Simulation summary

crystal & space group & case & functional & remark & result \\
\hline
gas-phase dissociative ionization e⁻ + Si(NHSiMe3) → Si + NHSiMe3⁺ (rearranged) + 2 e⁻ & - & - & PBE0-D3(BJ)//ωB97X-D3(BJ) & not checked against measurements & thermodynamic energy threshold E$_{thr}$ at 0 K 10.18 eV \\
bare molybdenum(110) & - & reaction MoOCl4 → MoOCl3* + Cl* at a full inhibitor layer of trimethoxy(propyl)silane (bound by Si(nPr)(OMe)3 → SiC5H13O2* + CH2O* + ½ H2; 2.0 per nm²), 1.54 nm² cell, gas at 10 Pa & transition-state theory on optB88-vdW//r2SCAN+rVV10 & not checked against measurements; an unconfirmed saddle; the inhibitors move aside, over an unknown barrier; with estimated vibrations & Arrhenius activation energy for reaction from the adsorbed state (400 °C) 0.18 eV; common logarithm of the forward reaction rate coefficient (per second, from the adsorbed state) at 400 °C 11.9; log10 of the backward rate constant (s⁻¹) at 400 °C 12.3; log10 of the forward rate per site in s⁻¹ at 400 °C, ignoring the reverse reaction 4.1 \\
ligand dissociation Ir(CH$_3$NC(CH$_3$)NCH$_2$)(CO)$_2$* → Ir(CO)$_2$* + CH$_3$NC(CH$_3$)NCH$_2$* on the (111) facet of Ir & - & - & harmonic transition-state theory on r2SCAN+rVV10//rev-vdW-DF2 & the same calculation in rev-vdW-DF2 missed its lab check on barriers & 200 °C forward rate constant, log10(k/s⁻¹) 9.2; 300 °C forward rate constant, log10(k/s⁻¹) 9.7; 400 °C forward rate constant, log10(k/s⁻¹) 10.1; base-10 logarithm of the per-site reverse rate constant in s⁻¹ at 300 °C and unit coverages 7.3 \\
Ca$_2$HfO$_4$ in the Ruddlesden-Popper structure & - & stress-free & GGA-PBEsol & not checked against measurements & energy relative to 1 perovskite CaHfO3 + 1 rock-salt CaO 225.0 meV per formula unit \\
Al3Nb & I4/mmm & interstitial Nb, having pushed one Al off its site, D022 structure & r²SCAN & - & defect relaxation volume (256-site supercell) 27.7 Å³; minimum interatomic distance between the defect atom and Al 2.48 angstrom \\
(101)-oriented alpha-cristobalite SiO$_2$ with 4.9 Q3 Si-OH surface sites per nm² & - & band of the antisymmetric deformation of CH3 bonded to Si (2 modes per cell) at the reacting site after the step O-H* + SiMe2(NMe2)2 → O-SiMe(NMe2)2* + CH4, 1.6 nm² cell & r2SCAN+rVV10 & not checked against measurements; the product may have lower forms & IR intensity per cell from the dynamic dipole normal to the surface 2.9 km/mol \\
*SiBr$_3$Cl → *SiBr$_2$Cl + *Br on t-WSi$_2$(112) (tetragonal phase, Si-terminated) & - & - & harmonic transition-state theory on RPBE//rev-vdW-DF2 & the reactant is unbound in this method, so this means little & 200 °C forward rate constant, log10(k/s⁻¹) 6.6; 300 °C forward rate constant, log10(k/s⁻¹) 7.6; 400 °C forward rate constant, log10(k/s⁻¹) 8.4 \\
HBr adsorbate on a bare β-Si$_3$N$_4$(0001) slab & - & coverage 0.67 per nm², intact & rev-vdW-DF2//r2SCAN+rVV10 & not checked against measurements; the surface is metastable, as it has a lower form; at best metastable, as a reacted form is lower in r2SCAN+rVV10 & adsorption energy E$_{ads}$ (negative = exothermic) -0.79 eV \\
atomic Cl adsorbed on fluorinated rutile SnO2(110), with 4.7 terminal F and 4.7 bridging F per nm² & - & coverage 0.78 per nm² & r2SCAN+rVV10 & - & shortest nonbonded distance from Cl of the adsorbed species to F of the substrate surface 2.68 angstrom \\
CCHCHCHCCHCH$_2$CO* → CH$_2$CHCCHCHCHC* + CO* on Rh(111) & - & - & rev-vdW-DF2 & not checked against measurements & ΔE$_r$ (each adsorbed species calculated separately) -0.89 eV \\
theta-TaN & P-6m2 & F on N's site & r²SCAN & not checked against measurements & trace of the relaxation volume tensor 3.1 Å³; rate of change of formation energy with (001) in-plane biaxial tensile strain -30 meV/%; strain coefficient of the formation energy for uniaxial stress along [100], tension positive -11 meV/% \\
first transition state in the aqueous cleavage of the Hf-O bond of Hf(OH)3-OSi(OH)3 (a cluster model of a silicate of Hf) by H3PO4 & - & 3 further explicit waters, etchant at 1 mol/L, a path on which the metal first binds the new group; at this point: Hf-O forms & ωB97M-V/SMD//B3LYP-D4 & - & Hf-O WBO (bond to leaving group) 0.79; IAO-derived charge of the hafnium center 1.82 e; IAO charge q(O) of the leaving atom -0.94 e; Wiberg bond order of the Hf–O bond being formed 0.06 \\
polar o-HfO$_2$ with 12.5% of the cations replaced by Y and 3.12% of the O sites left vacant as compensation & - & (111) film at +2% biaxial strain, one quasi-random Hf28Y4O62 cell, single domain, axis 1 the long one and 3 along the polarization as counted from fluorite & GGA-PBEsol & not checked against measurements; functionals disagree widely & d$_{33}$,f along the film normal 9.42 pm/V \\
TiC & Fm-3m, cubic & Au interstitial & optB86b-vdW on r2SCAN geometries & not checked against measurements; it pushes an atom of C off its site & heat of solution of Au from bulk gold 7.55 eV \\
gaseous Cu(NH2)(acac) & - & name: (acetylacetonato)(amido)copper & r2SCAN-D4//ωB97X-D3(BJ) & not checked against measurements; a ground state's spin is unsure & IE_ad 7.61 eV \\
Te-substituted InAs (F-43m, As-site dopant fraction 6.25%, dopant concentration 1.1×10²¹ cm⁻³) & - & periodic array of neutral dopants, at the undoped r2SCAN+rVV10 lattice, no spin-orbit coupling & TASK on r2SCAN geometries & not checked against measurements; the sampled k-points may miss some valleys & E$_F$ − E$_C$ (undoped host with the same number of electrons in jellium) 1.399 eV \\